Within hybrid DFT (HSE06), a (10-10) slab of Li₂SnF₆ (P-31m, no. 162) (d_slab = 8.7 Å) is found to have an EA of 2.7 eV. Within DFT (LDA), the (10-10) surface of Mg5Pb (P-62m) (9.6 Å film) (remark: doubtful: it includes the strain energy of another functional's geometry) is found to have a specific surface energy of 0.8 J/m2. Te-site As (next to 3 Sc) in ScGeSbTe₄ (R3m, no. 160) (sublattice concentration 1/16) was studied in rev-vdW-DF2, where its density of electronic states g(E) within roughly 0.4 eV on either side of the Fermi level equals 0.134 states/eV per atom. Within revPBE, a neutral Cu interstitial defect in PbGeSi₁₄ (P-42m, no. 111) (32-atom cell, chemical potentials of the pure elements) (remark: doubtful: it includes the strain energy of another functional's geometry) is found to have an energy of formation of 1.6 eV.